First-principles data

Q: What does PBEsol+DMFT give for a 2D form of Mn₂SnS₆ (C2/m, No. 12) (1 layer)?
A: The largest lasting magnetic moment of any d shell in the paramagnetic regime is 3.218 Bohr magnetons and the largest equal-time local magnetic moment of any d shell is 3.443 Bohr magnetons.

Q: What does HSE06 give for a (112̄0) slab of RbCrSe₂ (R3̄m, No. 166) (5.7 Å film)?
A: The net magnetization is 0.8 μ_B/atom.

Q: What does r2SCAN+D4 give for a (112̄0) slab of Ga₃AlPAs₃ (P3m1, No. 156) (7.9 Å film)?
A: The γ_surf is 0.8 J m⁻².

Task: estimate the PBEsol result for Pd_Cu (site 2 of 4) in SrCa₃Cu₄ (P3m1, No. 156) (1 in 16).
Answer: electronic density of states near the Fermi level (within about 0.4 eV) 0.611 states/eV per atom

Q: What does r2SCAN+SOC give for Cu_Si in La₃PdAl₃Si₂ (P31m, No. 157) (1 in 12)?
A: The electronic density of states near the Fermi level (within about 0.4 eV) is 0.471 states/eV per atom.

Q: What does MACE-MPA-0+D3(BJ) (machine-learned potential) give for a (010) slab of BiIn₃Se₆ (P2₁/m, No. 11) (8.3 Å film)?
A: The γ_surf is 0.5 J m⁻².

Task: estimate the r2SCAN result for CaCu₃ (R3̄m, No. 166).
Answer: E_form -0.1 eV atom⁻¹

Q: What does rev-vdW-DF2 give for HfTi2MoN4 (P-3m1)?
A: The electronic density of states near the Fermi level (within about 0.4 eV) is 0.477 states/eV per atom.

Task: estimate the HSE06 result for a slab cut parallel to the (100) plane of IrCu (about 11 Å thick ({111} on the underlying cubic axes), with Ag for the outermost Cu).
Answer: work function 5.1 eV

Q: What does TM give for SrNiCu₂ (R3̄m, No. 166) (remark: doubtful: it includes the strain energy of another functional's geometry)?
A: The E_form is 0.1 eV atom⁻¹.

Q: What does HSE06 give for Ga₂Al₂As₃Sb (P3m1, No. 156)?
A: The calculated widest gap in the density of states around EF is 0.692 eV and the calculated highest occupied to lowest unoccupied eigenvalue gap is 0.692 eV.

Task: estimate the HSE06 result for a (100) slab of Co₃Pd (I4/mmm, No. 139) (7.2 Å film) (remark: doubtful: it includes the strain energy of another functional's geometry).
Answer: γ_surf 1.5 J m⁻²